Compound & Symmetry & Case & Method & out-of-plane strain ε$_{⊥}$ for the (0001) orientation [%] \\
\hline
NiAs-type PtSb & P63/mmc & -2% biaxial strain in the (0001) plane & r²SCAN & 2.217 \\
WMo2N3 & P-3m1 & +2% biaxial strain in the (0001) plane & GGA-PBEsol & -1.148 \\
Hg$_{2}$SSe & P3m1 & +2% biaxial strain in the (0001) plane & GGA-PBEsol & -1.751 \\
Ga$_{2}$TeSe & P3m1 & +1.6% biaxial strain in the (0001) plane & PBE+D3(BJ) & -1.218 \\
K$_{2}$ClBr & R$\bar{3}$m & +1% biaxial strain in the (0001) plane & r²SCAN & -1.087 \\
MgBi$_{2}$TiO$_{6}$ & R3 & -0.8% biaxial strain in the (0001) plane & DFT-LDA & 0.629 \\
Ga$_{4}$Al$_{3}$P$_{7}$ & R3m & -1% biaxial strain in the (0001) plane & GGA-PBE & 0.484 \\
InGaZnO$_{4}$ (IGZO) & R3m & -0.75% biaxial strain in the (0001) plane & GGA-PBE & 0.703 \\
WMoN$_{2}$ & P$\bar{3}$m1 & +3% biaxial strain in the (0001) plane & GGA-PBE & -1.722 \\
Cr$_{3}$FeSi$_{4}$ & R3 & +3.6% biaxial strain in the (0001) plane & GGA-PBE & -2.325 \\
GeSb$_{2}$S$_{2}$Te$_{2}$ & R3m & +2% biaxial strain in the (0001) plane & rev-vdW-DF2 & -2.164 \\
Ti$_{2}$SiPb & P$\bar{6}$m2 & -0.5% biaxial strain in the (0001) plane & GGA-PBEsol & 0.475 \\
SnGe & P3m1 & -2% biaxial strain in the (0001) plane & r²SCAN & 0.740 \\
Zr2Ti3N5 & R-3m & -3% biaxial strain in the (0001) plane & GGA-PBEsol & 2.538 \\
MoSSe & P$\bar{6}$m2 & -2.25% biaxial strain in the (0001) plane & PBE+D3(BJ) & 0.856 \\
Al$_{2}$AsSb & R3m & +1.5% biaxial strain in the (0001) plane & GGA-PBE & -0.721 \\
Fe5Co & P-3m1 & -0.8% biaxial strain in the (0001) plane & GGA-PBE & 0.232 \\
In$_{4}$SeS$_{3}$ & P$\bar{3}$m1 & -1% biaxial strain in the (0001) plane & r2SCAN+D3(BJ) & 0.689 \\
La$_{5}$YO$_{9}$ & P3m1 & -2.4% biaxial strain in the (0001) plane & GGA-PBE & 2.839 \\
Fe$_{3}$Co$_{4}$Ni$_{2}$Si$_{3}$ & P$\bar{3}$m1 & +1% biaxial strain in the (0001) plane & GGA-PBE & -0.917 \\
ilmenite-type lithium metaarsenate & - & -0.8% biaxial strain in the (0001) plane & GGA-PBEsol & 0.228 \\
Cd$_{4}$HgSe$_{5}$ & P3m1 & +2.4% biaxial strain in the (0001) plane & r²SCAN & -2.164 \\
TaWMo$_{2}$Se$_{8}$ & P$\bar{6}$m2 & -1.6% biaxial strain in the (0001) plane & PBE+D3(BJ) & 0.598 \\
KBiTe$_{2}$ & R$\bar{3}$m & -0.8% biaxial strain in the (0001) plane & GGA-PBE & 0.681 \\